Calculated properties

Q: What does r2SCAN meta-GGA give for the (110) surface of monoclinic BaIr₂Si₂ in P2₁/c, no. 14?
A: The WF is 2.63 eV.

Q: What does r2SCAN meta-GGA give for the (211) surface of tetragonal Co₈Pt in I4/mmm, no. 139?
A: The WF is 4.60 eV.

Task: estimate the r2SCAN meta-GGA result for the (11-22) surface of hexagonal MoZn₂ in P6₃/mmc, no. 194.
Answer: WF 4.45 eV

Q: What does r2SCAN+rVV10 give for the (11-20) surface of hexagonal RaZrSe₃ in P6₃/mmc, no. 194?
A: The WF is 5.15 eV.

Q: What does r2SCAN meta-GGA give for the (130) surface of orthorhombic ScPtZn in Cmcm, no. 63?
A: The WF is 3.81 eV.

Task: estimate the r2SCAN meta-GGA result for the (100) surface of orthorhombic Hf₂O in Pnnm, no. 58.
Answer: WF 4.34 eV

Q: What does r2SCAN+rVV10 give for the (110) surface of tetragonal GeMo₂O₆ in P4₂/mnm, no. 136?
A: The WF is 5.74 eV.

Q: What does r2SCAN+rVV10 give for the (130) surface of BaPt3Zn2 in Cmmm?
A: The WF is 3.89 eV.

Task: estimate the r2SCAN+D4 result for the (10-14) surface of rhombohedral Bi₃Sb₄ in R-3m, no. 166.
Answer: WF 4.24 eV

Task: estimate the r2SCAN meta-GGA result for the (10-10) surface of hexagonal Rh₃PbSn₂ in P-62m, no. 189.
Answer: WF 4.03 eV

Task: estimate the r2SCAN meta-GGA result for the (101) surface of tetragonal ordered Ba₀.₅Ca₀.₅Al₄ in P4/mmm, no. 123.
Answer: WF 3.86 eV

Task: estimate the r2SCAN meta-GGA result for the (210) surface of cubic GaSn₇ in P-43m, no. 215.
Answer: WF 4.42 eV

Task: estimate the r2SCAN meta-GGA result for the (11-20) surface of TbFe6Ge4 in R-3m.
Answer: WF 3.93 eV

Task: estimate the DFT (PBEsol) result for the (113) surface of tetragonal HfPd₂Ag₃ in P4/mmm, no. 123.
Answer: WF 4.58 eV

Task: estimate the r2SCAN+rVV10 result for the (051) surface of orthorhombic Bi₂Sb in Imma, no. 74.
Answer: WF 4.02 eV

Q: What does r2SCAN meta-GGA give for the (111) surface of cubic MgCo in Fd-3m, no. 227?
A: The WF is 3.40 eV.